Calculated properties

a free-standing (010) film of 2 cation layers cut from polar orthorhombic (Pca21) ZrO2 (polar axis c, with 2 H2O taken up on each face per 27 Å² cell) was studied in HSE06 on r2SCAN+rVV10 geometries (remark: not checked against measurements; sensitive to the arrangement of H), where its magnitude of the vacuum-level step across the film equals 0.00 eV.
a (001)-oriented freestanding β-Ga2O3 (C2/m) film 6 cation layers thick (indexed on a 12.2 × 3.0 × 5.8 Å cell, 2×1 cell, with 1 NH3 taken up on each face per 37 Å² cell) was studied in r2SCAN on r2SCAN+rVV10 geometries (remark: not checked against measurements; sensitive to the arrangement of H), where its magnitude of the vacuum-level step across the film equals 0.00 eV.
Within r2SCAN+rVV10, a free-standing (-101) film of 8 cation layers cut from monoclinic (P21/c) HfO2 (with 1 HCl taken up on each face per 35 Å² cell) (remark: not checked against measurements; sensitive to the arrangement of H) is found to have a magnitude of the vacuum-level step across the film of 0.01 eV and an ionisation energy minus that of the adsorbate-free film (taken from the bulk valence band edge, mean of both sides) of 1.10 eV.
an isolated slab of 4 cation layers cleaved from bulk rutile TiO2 (P42/mnm) along the (110) plane (2×1 cell, with 2 × (O replaced by NH) on each face per 38 Å² cell) was studied in HSE06 on r2SCAN+rVV10 geometries (remark: not checked against measurements; sensitive to the arrangement of H), where its magnitude of the vacuum-level step across the film equals 0.00 eV and its ionisation energy minus that of the adsorbate-free film (taken from the bulk valence band edge, mean of both sides) equals -1.71 eV.
a freestanding (100)-oriented monoclinic Hf0.5Zr0.5O2 (P21/c) thin film with a thickness of 6 cation layers (Hf and Zr in alternate planes, with 2 HCl taken up on each face per 27 Å² cell) was studied in PBEsol on r2SCAN+rVV10 geometries (remark: not checked against measurements; sensitive to the arrangement of H), where its magnitude of the vacuum-level step across the film equals 0.00 eV.